According to LAK ΔSCF on r2SCAN geometries, an O atom (neighbours Zn at 1.91 Å (which has 3 O), Ga at 1.91 Å (3 O), Zn at 1.92 Å (4 O), Zn at 2.11 Å (4 O); 2.74 Å from the defect) at an O vacancy (charge 0; the missing O was bonded to 1 In, 1 Ga and 1 Zn; nearest metals In at 1.4 Å, Ga at 1.4 Å, Zn at 2.6 Å, Zn at 3.4 Å and Zn at 3.5 Å) in low-density amorphous InGaZnO4 (5.24 g/cm³) (remark: not checked against measurements; a learned potential made the glass) has a core-level O 1s binding-energy shift (relative to its element's mean in the defect-free film) of 0.34 eV.
According to r2SCAN ΔSCF on r2SCAN+rVV10 geometries, an O atom (in C2F3O2; bonded to C, and to Si of the surface) of the adsorbed product of the step OH* + CF3COOH → O2CCF3* + H2O on α-cristobalite SiO2(101) with 4.9 single silanols per nm² (coverage 0.61 per nm²) (remark: not checked against measurements; the product may have lower forms) has a core-level O 1s binding-energy shift (relative to O bonded to C in gaseous CF3COOH) of 0.10 eV, an initial-state part of the O 1s shift (relative to O bonded to C in gaseous CF3COOH) of 1.17 eV and a final-state (screening) part of the O 1s shift (relative to O bonded to C in gaseous CF3COOH) of -1.07 eV.
At the HSE06 ΔSCF on r2SCAN geometries level, an O atom (of a hydroxyl; neighbours Ga at 2.00 Å (which has 6 O), Ga at 2.00 Å (5 O), Ga at 2.32 Å (5 O); H at 1.006 Å; 1.01 Å from the defect) at interstitial H (charge +1; as a hydroxyl; nearest metals Ga at 2.4 Å, Ga at 2.5 Å, Ga at 2.6 Å, Ga at 2.6 Å and Ga at 2.7 Å) in amorphous Ga2O3 (remark: a learned potential made the glass; without the cell's charged background, about 0.2 eV higher per unit of positive charge) shows a core-level O 1s binding-energy shift (relative to its element's mean in the defect-free film) of 1.08 eV.
According to PBEsol ΔSCF on r2SCAN geometries, Cu on the Hf site in m-hafnium(IV) oxide (charge -3, atom: O with 2 Hf at 1.95 to 2.02 Å and 1 Cu at 1.97 Å, 2.0 Å from the defect) (remark: such values missed their lab check) has a core-level O 1s binding-energy shift (relative to the same site in the perfect crystal) of -0.93 eV and a core-level O 1s binding-energy shift (relative to the mean over O's sites in the perfect crystal) of -1.17 eV.